DD-PBE0 on HSE06 geometries predicts that Cu on Zn's site next to N on O's site in wurtzite ZnO in P63mc (charge +2, spin 1, about Cs symmetry) has a spin population summed over all Cu atoms of 0.54 electrons, a spin population summed over all N atoms of 1.00 electrons, a spin population summed over all O atoms of 0.41 electrons and a spin population summed over all Zn atoms of 0.05 electrons.